| formula | space group | case | method | result |
|---|---|---|---|---|
| Ir3AlGe3 | P41212 | temperature: 300 | r2SCAN meta-GGA | κph ∥ c (300 K, BTE, r2SCAN) 2.45 W m⁻¹ K⁻¹ |
| Mg-Hg compound Mg2Hg | P4/nmm | - | r2SCAN meta-GGA | mass density 6.35 g/cm^3; energy relative to the most stable decomposition products 59 meV atom⁻¹; crystal binding energy relative to isolated atoms 1.46 eV per atom; density of states at the Fermi energy 0.39 per eV per atom |